Calculated properties

substitutional In on an Hf site near the amorphous HfO2/amorphous In3GaZn2O8 interface, distance to interface 2 = 5.6 Å, in a-HfO2, O coordination number 6 | HSE06 (remark: one site in one model; shallow levels aren't counted) | q(EF = E_VBM), a-In3GaZn2O8: 1 e | thermodynamically stable charge state for EF at the a-In3GaZn2O8 CBM: -1 e
O-site N with added H close to the a-Al2O3/a-In3GaZn2O8 interface, a-In3GaZn2O8 side of interface 1, d = 6.9 Å | HISS (remark: one site in one model; shallow levels aren't counted; includes a wider rearrangement of the stack; a more oxidized form may be more stable; its depth differs with its charge) | q(EF = E_VBM), a-In3GaZn2O8: 6 e | thermodynamically stable charge state for EF at the a-In3GaZn2O8 CBM: 0.00 e